Calculated properties

With r2SCAN, we obtain for the (110) ScMnNi4 surface in F-43m, cubic a surface formation energy of 2.1 J/m².
Calculations on Cs2K2PtC2I2 in C2/m, monoclinic with HSE06 yield a calculated VBM–CBM gap of 1.7 eV.
With r2SCAN, we obtain for Al2S3 in Pnma a formation enthalpy of -1.3 eV per atom. Measurements on Al2S3 (P61) find a formation enthalpy of -172.9 kcal/mol (298 K, combustion microbomb calorimetry).
With derived from r2SCAN and from the RPA on formation and cohesion (on r2SCAN's orbitals), we obtain for C15 SrPt2 a formation energy difference (RPA − DFT) of 0.06 eV per atom.
Calculations on ZnGa2GeAs4 in I-42m, tetragonal with r2SCAN yield a shear modulus G of 46 GPa and a modulus of elasticity of 113 GPa.
With HSE06, we obtain for Ag2TaSbO6 in C2/m, monoclinic a calculated VBM–CBM gap of 3.0 eV.
Calculations on Ti11CrGa6 in P-62m with r2SCAN yield a V/N of 16 Å³ per atom.
Calculations on ScSn2SbS6 in P21/c, monoclinic with HSE06+D3 yield a calculated VBM–CBM gap of 1.6 eV.